Computed values

| formula | space group | case | theory | remark | result |
|---|---|---|---|---|---|
| corundum (Al₂O₃) | - | O-site vacancy paired with a C dopant on an Al site | PBE0 | C_Al–v_O(-4) can rearrange into a lower defect; C_Al–v_O(-4) may not be converged; C_Al–v_O can rearrange into a lower defect; the host may rearrange around C_Al–v_O(-4); the host may rearrange around C_Al(-3) | binding energy (positive means attraction) for (C_Al–V_O)⁴⁻ from C_Al³⁻ + V_O⁻ 2.17 eV |
| monoclinic ZrO₂ | P2₁/c | Sr dopant on a Zr site paired with a Ca dopant on a Zr site | HSE | the host may rearrange around Ca_Zr–Sr_Zr(0); the host may rearrange around Ca_Zr(0); the host may rearrange around Sr_Zr(0) | binding energy (positive means attraction) for neutral defects 1.27 eV |
| diamond cubic Si | Fd-3m | S on Si's site next to interstitial F | HSE | - | binding energy (positive means attraction) for Fermi level at the valence band maximum 0.51 eV; binding energy (positive means attraction) for Fermi level in the middle of the gap 1.62 eV; binding energy (positive means attraction) for Fermi level at the conduction band minimum 1.34 eV; binding energy (positive means attraction) for neutral defects 2.02 eV |
| monoclinic HfO₂ | P2₁/c | N dopant on an O site paired with a Lu dopant on a Hf site | HSE | - | binding energy (positive means attraction) for Fermi level in the middle of the gap -0.40 eV; binding energy (positive means attraction) for Fermi level at the conduction band minimum -0.40 eV; binding energy (positive means attraction) for neutral defects 1.48 eV |
| Al1 N1 | - | Zr dopant on an Al site paired with a S dopant on a N site | HSE | - | binding energy (positive means attraction) for Fermi level at the valence band maximum -0.74 eV; binding energy (positive means attraction) for Fermi level in the middle of the gap -0.74 eV; binding energy (positive means attraction) for Fermi level at the conduction band minimum 1.02 eV; binding energy (positive means attraction) for neutral defects 1.31 eV |
| Hf1 O4 Zr1 | Pc | La dopant on a Zr site paired with a Ga dopant on a Hf site, long-range-ordered alloy | PBE0 | - | binding energy (positive means attraction) for (Ga_Hf–La_Zr)²⁻ from Ga_Hf⁻ + La_Zr⁻ 0.07 eV |
| alpha-quartz SiO2 | P3221 | S on O's site next to Sn on Si's site | HSE | S_O–Sn_Si(+3) may not be converged; S_O(+2) may not be converged; the host may rearrange around S_O(+2) | binding energy (positive means attraction) for Fermi level at the valence band maximum 2.73 eV |
| 4H-SiC | P6₃mc | vanadium dopant on a Si site paired with a C-on-Si antisite | HSE | - | binding energy (positive means attraction) for Fermi level at the valence band maximum 0.06 eV; binding energy (positive means attraction) for Fermi level in the middle of the gap 0.21 eV; binding energy (positive means attraction) for Fermi level at the conduction band minimum 0.13 eV; binding energy (positive means attraction) for neutral defects 0.21 eV |
| As1 Ga1 | - | Mg dopant on a Ga site paired with a Cu dopant on a Ga site | HSE | - | binding energy (positive means attraction) for Fermi level at the valence band maximum 0.02 eV; binding energy (positive means attraction) for Fermi level in the middle of the gap -0.32 eV; binding energy (positive means attraction) for Fermi level at the conduction band minimum -0.59 eV; binding energy (positive means attraction) for neutral defects 0.02 eV |
| beta-Ga₂O₃ | - | Li dopant on a Ga site paired with a F dopant on an O site | HSE | - | binding energy (positive means attraction) for (F_O–Li_Ga)²⁺ from F_O⁺ + Li_Ga⁺ 0.33 eV; binding energy (positive means attraction) for (F_O–Li_Ga)⁺ from F_O⁺ + Li_Ga⁰ 1.08 eV; binding energy (positive means attraction) for (F_O–Li_Ga)⁰ from F_O⁺ + Li_Ga⁻ 1.37 eV; binding energy (positive means attraction) for (F_O–Li_Ga)⁻ from F_O⁺ + Li_Ga²⁻ 1.65 eV |
| tetragonal GeO₂ | - | N dopant on an O site paired with an As dopant on a Ge site | PBE0 | As_Ge–N_O(+6) may not be converged; the host may rearrange around As_Ge–N_O(+6); N_O(+5) can rearrange into a lower defect; N_O(+5) may not be converged; the host may rearrange around N_O(+5) | binding energy (positive means attraction) for (As_Ge–N_O)⁶⁺ from As_Ge⁺ + N_O⁵⁺ -0.77 eV |
| bixbyite In2O3 | Ia-3 | Zr on In's site next to Zr on In's site | r²SCAN | - | binding energy (positive means attraction) for (Zr_In–Zr_In)²⁺ from Zr_In⁺ + Zr_In⁺ -0.27 eV |